Computed values

tetragonal Ca₅Ge₂Si (I4/mcm, #140) was studied in DFT (r2SCAN), where its ε2^inter(0.5 eV) equals 3.9, its ε2^inter(0.75 eV) equals 3.6, its ε2^inter(1 eV) equals 6.3, its ε2^inter(1.25 eV) equals 7.3, its ε2^inter(1.5 eV) equals 8.8 and its ε2^inter(2 eV) equals 11. Within DFT (r2SCAN), tetragonal Nb₄LaNaO₁₂ (I4/mmm, #139) is found to have a mh (∥ ab) of 2.8 m_e and a c-axis hole effective mass of 5.1 m_e. Within DFT (r2SCAN), Sn-119 Moessbauer spectrometry of trigonal SnCoTeO₆ (P3̄1c, #163) is found to have a tin isomer shift referenced to SnO₂ or CaSnO₃ of 0.17 mm/s, a quadrupole splitting ΔEQ of Sn of -0.66 mm/s, a Sn-site Vzz of 7.93 ×10²¹ V/m² and an EFG asymmetry parameter η at the Sn site of 0.00. Within DFT (r2SCAN), K2TeF6 (P42/mnm) is found to have an energy spacing of the two uppermost valence bands of 0.00 eV. Within hybrid DFT (HSE06), monoclinic SnAg₃Br₂F₆ (C2/m, #12) is found to have a calculated energy gap of 0.00 eV. Na2NpVO6 (C2/m) was studied in r²SCAN+U, where its enthalpy of formation equals -2.54 eV atom⁻¹. CaLaInAl (F-43m) was studied in DFT (r2SCAN), where its volume per atom equals 28.3 Å³/atom. tetragonal Al₃Co₂Mn (P4/mmm, #123) was studied in DFT (r2SCAN), where its magnetic moment equals 0.00 μB/atom. Within r²SCAN+SOC, monoclinic Ir₂Rh₃Mn₂ (C2/m, #12) is found to have a magnetocrystalline anisotropy energy per unit volume of 3.05 MJ/m³ and a magnetocrystalline anisotropy energy of 0.92 meV per magnetic atom. monoclinic Ga₂CaSiO₆ (C2/c, #15) was studied in DFT (r2SCAN), where its number of electrons in occupied 4s states per Ga atom equals 0.5, its occupied Ga 4s band center relative to the valence band maximum equals -5.80 eV, its number of electrons in occupied 4p states per Ga atom equals 0.8, its occupied Ga 4p band center relative to the valence band maximum equals -3.47 eV, its number of electrons in occupied 3p states per Si atom equals 0.9 and its occupied Si 3p band center relative to the valence band maximum equals -4.36 eV. TiO2 (Pnma) was studied in DFT (r2SCAN), where its NN Ti–O separation equals 1.77 angstrom. tetragonal InZrRh₂ (I4/mmm, #139) was studied in DFT (r2SCAN), where its colour parameter L* equals 74, its CIELAB a* equals 1, its b* coordinate in CIELAB colour space equals 0.00 and its CIELAB chroma C* equals 1.